RPBE on r²SCAN geometries gives a primary Sb recoil in Sb2Te3 (tetradymite, 6 Te neighbours, 140 atoms, 0 K, r2SCAN+rVV10 lattice, kick direction [-0.84 1 -0.16 -0.28], 14° off the nearest bond, impact parameter 0.8 Å at the Te atom 3.1 Å downstream, one simulation after a 10.9 eV kick) (remark: not checked against measurements) an E_stored (relaxed defect configuration) of 1.13 eV.
ωB97X-D3(BJ) predicts that the gas-phase protolysis Pt(MeCp)(CH3)3 + HI → Pt(MeCp)(CH3)2I + CH4 has an entropy of reaction at 298 K and 1 bar of -16.0 J/(mol K).
RPBE predicts that a Si dangling bond (backed by three Si) near the interface of HfO2 on Si(001) (0.6 Å into the Si from interface 1, the upper (001) face of Si against HfO2, total charge 0, reaction: Si-H + H′2 → Si-H′ + HH′) (remark: one path at one site in one model; an end point may not be fully relaxed; the same calculation in HSE06 missed its lab check) has a reaction energy ΔEr (EFS − EIS) of 0.04 eV.
HSE06 ΔSCF on r²SCAN+rVV10 geometries gives an O atom (bonded to Mo, and to La of the surface; one of 2 alike) of intact adsorbed MoO2Cl2 on bare hexagonal La2O3(0001) (coverage 0.83 per nm²) (remark: not checked against measurements; a little less sure, as it converged slowly) an O 1s binding energy minus that of O bonded to Mo in gaseous MoO2Cl2 of -2.92 eV.
RPBE//rev-vdW-DF2 gives SiH2I adsorption on the Ru/Si-terminated CsCl-type RuSi(110) surface bearing 7.2 Cl per nm² (supercell area of 0.97 nm²) (remark: the same calculation in rev-vdW-DF2 missed its lab check on clean surfaces; the surface itself rearranges; the layer rearranges into a higher form than its reference, and a lower one may exist) a formation energy taking SiH4(g), HI(g) and H2(g) as reference states of -0.27 eV and a change in adsorption energy relative to the clean surface (positive = weaker binding) of 1.15 eV.
PBEsol on HSE06 geometries predicts that a Be_{Si} center in Si (charge -1, spin 1/2, about Cs symmetry, nucleus: Si with 1 Be at 2.33 Å and 3 Si at 2.35 to 2.36 Å, with the most spin) (remark: probably depends on the cell's size) has a ∫(ρ↑ − ρ↓) dV over the atom's Voronoi cell of 0.107 electrons.
RPBE//r²SCAN+rVV10 gives the ligand transfer F* + Hacac → acac* + HF, which hands acac to the added Ga atom (originally bonded to 6 F) on GaF3(01-12) with a single GaF3 unit added (2.01 nm² supercell) (remark: r2SCAN+rVV10 missed its lab check on barriers; a bond has opened before the start, over an unknown barrier; a higher saddle may lie on the way; the barrier may be largely the molecule's release from another site; the product has a lower form) a max_(i<j) (Ej − Ei) along the reaction path, including desorption of 0.87 eV.
RPBE on r²SCAN geometries gives a Na_{i} center in Ta4N5 (I4/m, tetragonal) (remark: not checked against measurements) a solution energy of Na relative to bulk Na of 0.94 eV.
HSE06 on r²SCAN geometries predicts that a Zn atom (bonded to 4 O; 2.95 Å from the defect) at interstitial H (charge -1; as H on metal; nearest metals Zn at 1.7 Å, Zn at 1.8 Å, Zn at 2.9 Å, Zn at 3.0 Å and Ga at 3.1 Å) in amorphous Ga-Zn oxide (Ga:Zn = 1:5) (remark: such values missed their lab check; a learned potential made the glass; usually not the lowest form at this charge) has a ⁶⁷Zn C_Q of -22.1 MHz.
PBEsol on r²SCAN geometries predicts that the recoil ejection of HfF3 from the surface of fluorinated monoclinic HfO2(001), with 7.6 bridging F per nm², then modified (added HF: 0.9 per nm²) (kick along the outward normal to the entire HfF3 group with the ligands it shares with neighbours, 4 Hf–O and 2 F–Hf surface bonds, Hf 1.74 Å beneath the top atom, cell area 1.06 nm², 0 K) (remark: not checked against measurements) has a single-point removal energy of neutral HfF3 with no geometry optimization of 13.39 eV.
r²SCAN+rVV10 predicts that the reaction O-H* + O-Zr(NMe2)3* → (O)2Zr(NMe2)2* + HNMe2 (later ligand exchange; following O-H* + Zr(NMe2)4 → O-Zr(NMe2)3* + HNMe2; the grafted Zr is bonded to one O and two OH of the surface) on hydroxylated (0001) surface of α-Al2O3 with a bridging OH density of 15.3 nm⁻² (1.37 nm² supercell) (remark: this method missed its lab check on barriers; the path ends above the lowest product, and the step's own rise may be far lower) has a ΔE‡_overall, largest rise from any state to a subsequent one, desorption step included of 0.86 eV.
HSE06-D3(BJ)//r²SCAN+rVV10 with a CCSD(T) cluster correction gives the etch step (*CH2)2(*O)SiF + HF(g) + H2O(g) → (*CH2)2SiF2 + *OH + H2O(g) (HF breaking the Si-O back bond, with H2O as the proton's relay; CH2 in place of two of the site's O neighbours) on hydroxylated α-cristobalite SiO2(101) (4.9 OH/nm², single silanols) (cell area 1.63 nm²) (remark: not checked against measurements) a pre-reaction coadsorption energy of the two molecules (negative values indicate binding) of -1.21 eV, a ΔE (separated reactants → separated products) of 0.05 eV and an energy change on forming the adsorbed products from the separated reactants of -0.56 eV.
ωB97M-V with measured sublimation enthalpies and rev-vdW-DF2's formation energy of the solid predicts that the reaction Ru(acac)2(CO)2(g) + AlH(CH3)2(g) → RuAl(s) + 2 CHCCCH(g) + 6 CO(g) + 17/2 H2(g) (acac: acetylacetonate) (remark: this method missed its lab check) has a ΔHr at 298 K of 13.26 eV.
r²SCAN with a full core hole gives an O atom (neighbours Zn at 1.95 Å (which has 4 O), Zn at 2.03 Å (5 O), Zn at 2.11 Å (4 O), In at 2.19 Å (5 O); 1.75 Å from the defect) at an O vacancy (charge +2; the missing O was bonded to 1 In and 2 Zn; nearest metals Zn at 2.2 Å, In at 2.2 Å, Zn at 2.2 Å, Zn at 2.5 Å and Zn at 2.8 Å) in amorphous In-Zn mixed oxide with a molar In-to-Zn ratio of 1:3 (1 eV smearing, energy calibration from the experimental ZnO peak position) (remark: such values missed their lab check; a learned potential made the glass) a leading-edge position of the O K-edge XAS at σ_abs = 0.25 Mb of 531.59 eV, a center of mass of the O K-edge XAS spectrum between 528 and 548 eV of 538.37 eV, an O K-edge NEXAFS peak position (1st of 3) of 533.2 eV, an O K-edge NEXAFS peak energy (2nd peak out of 3) of 536.0 eV and a position of the 3rd of 3 oxygen K-edge X-ray absorption peaks of 539.4 eV.
harmonic transition-state theory on optB88-vdW//rev-vdW-DF2 gives cyclo[CH2CH2CH2CH2CH2CH2]* → cyclo[CH2CH2CH2CH2CH2CH]* + H* on Ir(100) (remark: the same calculation in rev-vdW-DF2 missed its lab check on barriers) a log10(kf/s⁻¹) at 200 °C of 8.4, a log10(kf/s⁻¹) at 300 °C of 9.1, a log10(kf/s⁻¹) at 400 °C of 9.7, a log10 kb (s⁻¹ per site, unit coverages) at 300 °C of 6.6 and a log10 of the reactive sticking coefficient at 300 °C of 0.0.
HSE06 gives the Be_{Ga}-Fe_{Ga} associate in GaN (charge 0, spin 3, about C1 symmetry, nucleus: Fe with 4 N at 1.96 to 1.98 Å, part of the defect and with the most spin) (remark: transition-metal guests' couplings missed their lab check; a state with opposed spins is lower; not HSE06's ground state; the orbital term is left out, and may be large) a smallest-magnitude eigenvalue of the iron-57 hyperfine A-tensor of -12.8 MHz, a principal component of the ⁵⁷Fe hyperfine tensor (second largest in magnitude) of -12.8 MHz, a ⁵⁷Fe hyperfine A-tensor principal value (largest in magnitude) of -12.9 MHz and a core-electron contribution to the iron-57 contact hyperfine constant of -22.9 MHz.
r²SCAN+rVV10//rev-vdW-DF2 gives C adatom on Mo(321) precovered with 18.9 O atoms per nm² (supercell area of 1.11 nm²) (remark: the same calculation in rev-vdW-DF2 missed its lab check on clean surfaces; the surface itself rearranges; the layer rearranges into a higher form than its reference, and a lower one may exist; the layer has a lower arrangement that the search missed; may include a further rebuilding of the surface) a formation energy (reference species: CH4(g), H2(g)) of 1.17 eV and a change in adsorption energy relative to the clean surface (positive = weaker binding) of 0.08 eV.
HSE06+D3(BJ)//r²SCAN+rVV10 gives a single Mg adatom on monolayer 1T-PtSe2 (unreacted with the surface) (remark: the same calculation in r2SCAN+rVV10 missed its lab check) an energy required to remove the adatom from the surface to vacuum as a free atom of 0.91 eV.
HSE06 predicts that B on Al's site next to Zr on Al's site in wurtzite AlN (P63mc) (in its lowest form at each charge) (remark: not checked against measurements) has a lowest principal elastic dipole moment at charge 0 (positive sign: defect expands the lattice) of -6.8 eV, a median of the three elastic dipole tensor eigenvalues for the defect with charge 0 (positive when the crystal tends to expand) of -0.8 eV and a largest principal value of the elastic dipole tensor in charge state 0 (positive for lattice expansion) of 3.9 eV.
HSE06 predicts that a Mn_{Si} center in 3C-SiC (uncharged, 3 unpaired e⁻) (remark: rough, as its electronic state depends on the k-points; rough, as a distortion around the defect is nearly unstable) has a spring constant along the Mn–C axis for each of the 3 nearest C atoms of 7.9 eV/Å² and a Mn–C stretching force constant for the 4th nearest C atom of 9.7 eV/Å².
HSE06 on r²SCAN geometries predicts that an O atom (bonded to 1 In and 2 Ga; 2.89 Å from the defect) at interstitial H (charge -1; as a hydroxyl; nearest metals Ga at 2.4 Å, Ga at 2.6 Å, Ga at 2.6 Å, In at 2.7 Å and In at 3.4 Å) in amorphous In-Ga mixed oxide with a molar In-to-Ga ratio of 1:1 (remark: such values missed their lab check; a learned potential made the glass; metals trap two of the electrons, and in HSE06 such forms are almost never as stable as charge +1; the sign means little, as η is near 1) has a ¹⁷O QCC (C_Q) of 3.29 MHz.
r²SCAN on HSE06 geometries predicts that the W_{Hf}-V_{O} associate in HfZrO4 (Pc, monoclinic) (polar orthorhombic phase, Hf and Zr in alternate (001) planes, charge +3, spin 1/2, on the O site with 2 Hf and 2 Zr at a mean 2.19 Å, about C1 symmetry, nucleus: Zr with 7 O at 2.03 to 2.32 Å, 3.4 Å from the atom with the most spin) has a ∫(ρ↑ − ρ↓) dV over the atom's Voronoi cell of 0.012 electrons.
r²SCAN gives oxygen trapped by the titanium vacancy in Ti2AlN (P63/mmc, hexagonal) (O coordinated by 3 Al and 1 Ti) (remark: rough, from a coarse k-mesh) a V_rel of 3.3 Å3.
r²SCAN predicts that a Ga atom (bonded to 4 O; 3.97 Å from the defect) at an O vacancy (charge 0; the missing O was bonded to 2 In and 1 Ga; nearest metals Ga at 1.6 Å, In at 1.7 Å, In at 2.7 Å, In at 2.9 Å and Ga at 3.4 Å) in amorphous In-Ga mixed oxide with a molar In-to-Ga ratio of 1:2 (remark: not checked against measurements; a learned potential made the glass; with the core hole its sign may differ) has an initial-state Ga 1s core-level shift (CLS) from the mean Ga binding energy in the defect-free film of 0.30 eV and a Ga 1s BE shift (initial state only, same atom, defective minus pristine) of 0.12 eV.
r²SCAN predicts that zinc substituting for hafnium near the interface of amorphous HfO2 on amorphous InGaZnO4 (depth 2.6 Å in a-HfO2 from interface 2, CN(O) = 6, EF at the a-InGaZnO4 VBM, chemical potentials from hcp Zn and hcp Hf) (remark: one site in one model; includes a wider rearrangement of the stack; not converged with the cell's size; not checked against measurements) has a formation energy for a defect charge of +1 of 8.40 eV.
DD-r²SCAN gives the Hf_{Ge}-V_{O} associate in α-quartz GeO2 (lowest-energy structure taken separately for each charge) (remark: the pair may not be bound; not checked against measurements) a lowest principal elastic dipole moment at charge 0 (positive sign: defect expands the lattice) of -0.7 eV, a median of the three elastic dipole tensor eigenvalues for the defect with charge 0 (positive when the crystal tends to expand) of -0.3 eV and a largest principal value of the elastic dipole tensor in charge state 0 (positive for lattice expansion) of 6.3 eV.
PBEsol on r²SCAN geometries predicts that a Ge_{Ta} center in Ta4N3 (I4/mmm, tetragonal) (defect rock-salt structure with ordered vacancies, lowest of the crystallographically distinct sites) (remark: not checked against measurements) has a solution energy of Ge relative to bulk Ge and bulk Ta of 2.57 eV.
RPBE on rescaled rev-vdW-DF2 geometries gives subsurface B interstitial at the Al-terminated θ-CuAl2(001) surface (1.4 B/nm², most stable site at a depth of 2.15–5 Å) (remark: the same calculation in rev-vdW-DF2 missed its lab check on pure metals) a boron absorption energy (gas reference: BH3 minus 3/2 H2, negative for exothermic uptake) of 0.30 eV and a ΔE relative to on-surface B of 0.26 eV.
optB88-vdW//rev-vdW-DF2 predicts that H2 adsorbed on Si-terminated PtSi(011) (axes b < a < c) precovered with 15.8 Si per nm² (1.58 nm² cell) (remark: the same calculation in rev-vdW-DF2 missed its lab check on clean surfaces; the search may have missed a lower arrangement of the layer) has an adsorption energy E_ads (negative = bound) of -0.09 eV.
PBE0-D3(BJ)/SMD//B3LYP-D4 predicts that the aqueous cleavage of the Si-H bond of Si(SiH3)2(OH)-H (a cluster model of silicon) by OH⁻ with N(CH3)4⁺ (3 further explicit waters, etchant at 1 mol/L, its parts already together, associative path) (remark: this method missed its lab check; rough, as its top isn't a saddle) has a ΔG‡(25 °C, largest rise from reactants or any earlier minimum) of 62.5 kJ/mol and a log10 of the Eyring rate constant per bond (s⁻¹) at 25 °C and 1 M preassociated etchant of 1.8.
LAK on r²SCAN geometries gives an O atom (bonded to 3 In at 2.08 to 2.26 Å) in non-crystalline In–Ga–Zn oxide with [In]:[Ga]:[Zn] = 3:1:1 (defect-free quenched configuration #5) (remark: such values missed their lab check; a learned potential made the glass) a ¹⁷O QCC (C_Q) of -3.72 MHz.
r²SCAN with HSE06 band edges gives a Re_{Al} center in YAl3N4 (Cm, monoclinic) (ordered alloy, Wyckoff position 2a, coordinated by 4 N at an average distance of 1.96 Å) a max. stable charge state q of 4 e.